crystal  space group  method  renormalized bandgap at 300 K with phonons from r²SCAN [eV]
full-Heusler Fe2TaAl  #225  HSE06's gap, shifted by Allen-Heine-Cardona theory (r2SCAN) and a learned potential's expansion (of a structure that only it relaxed)  1.74